Computed values

Al4GaB5P8As2 in Cm / MACE-MPA-0 (machine-learned potential) / formation energy: -0.13 eV per atom
NiSe (nickel selenide) in R-3m / rVV10 / formation energy: -0.23 eV per atom; vs expt.: NiSe (phase not stated): formation enthalpy -74.9 kJ/mol (298 K)
Zr6ON3 in R3 / HSE (remark: doubtful: it includes the strain energy of another functional's geometry) / formation energy: -1.74 eV per atom
CaCl2 (calcium chloride) in P42/mnm / r2SCAN+D3(BJ) / formation energy: -2.80 eV per atom; vs expt.: CaCl2 (Pnnm): formation enthalpy -795.4 kJ/mol (298 K)